When Sn$_5$Ge$_{10}$Pb (space group P3m1) (biaxially strained by -2% in the (0001) plane) is calculated with PBEsol, the density of states N(E) averaged over approximately E$_F$ ± 0.4 eV is 0.152 states/eV per atom and the avg. in-plane stress (+ = tension) is -2.541 GPa.
We ran HSE06 on VAu$_2$ (space group Cmcm) (-1.5% [100] uniaxial strain) (remark: doubtful) and found that its density of states N(E) averaged over approximately E$_F$ ± 0.4 eV is 0.321 states/eV per atom, its largest on-site spin moment is 2.509 Bohr magnetons, its energy relative to the unstrained structure is 1.658 meV per atom and its uniaxial stress (+ tensile, − compressive) is -2.334 GPa.
When La$_2$PtGa$_{10}$ (space group I4/mmm) is calculated with r²SCAN, the density of states N(E) averaged over approximately E$_F$ ± 0.4 eV is 0.247 states/eV per atom.
When NiTa$_2$H$_{12}$ (space group P$\bar{1}$) is calculated with MS-PBEl, the density of states N(E) averaged over approximately E$_F$ ± 0.4 eV is 0.166 states/eV per atom.
When Sc6CuTeSe (space group P-6) is calculated with HSE06, the density of states N(E) averaged over approximately E$_F$ ± 0.4 eV is 0.702 states/eV per atom.
We ran PBEsol on NbTa$_5$Mo$_6$ (space group Immm) (under +5.4% shear between [001] and [010]) and found that its density of states N(E) averaged over approximately E$_F$ ± 0.4 eV is 0.701 states/eV per atom, its energy relative to the unstrained structure is 10.68 meV per atom and its shear stress σ$_s$ is 3.978 GPa.
When ScPtCo$_2$ (space group P4/mmm) (udud magnetic order) is calculated with PBEsol, the density of states N(E) averaged over approximately E$_F$ ± 0.4 eV is 1.373 states/eV per atom, the largest on-site spin moment is 0.947 Bohr magnetons and the E − E(parallel-spin start) is 40.38 meV per Co atom.
When Ti$_3$MoCo$_2$Si$_2$Ge (space group Pm) is calculated with HSE12, the density of states N(E) averaged over approximately E$_F$ ± 0.4 eV is 0.300 states/eV per atom.
In the lab, unstrained CuO (C2/c) shows an ordered moment of 0.65 μB (for Cu). We ran LDA on CuO (space group Cmce) (on the lattice of SnO) (remark: doubtful: it relaxed to a cell whose proportions differ from the given one's by over 8%) and found that its density of states N(E) averaged over approximately E$_F$ ± 0.4 eV is 1.258 states/eV per atom and its largest on-site spin moment is 0.000 Bohr magnetons.
When La$_5$Si$_2$O$_{12}$ (space group C2/m) is calculated with r²SCAN, the density of states N(E) averaged over approximately E$_F$ ± 0.4 eV is 0.554 states/eV per atom.
We ran HSE06 on TaRuCu3Pt (space group R3m) and found that its density of states N(E) averaged over approximately E$_F$ ± 0.4 eV is 0.622 states/eV per atom.
When HfZr$_2$VN$_4$ (space group Cm) (-0.75% [100] uniaxial strain) is calculated with r²SCAN, the density of states N(E) averaged over approximately E$_F$ ± 0.4 eV is 0.268 states/eV per atom, the largest on-site spin moment is 1.848 Bohr magnetons, the energy relative to the unstrained structure is 0.808 meV per atom and the uniaxial stress (+ tensile, − compressive) is -2.967 GPa.